Calculated properties

crystal & method & mean hole mass [mₑ] \\
\hline
defect chalcopyrite cadmium aluminum sulfide & r2SCAN+rVV10, averaged at 300 K & 2.79 \\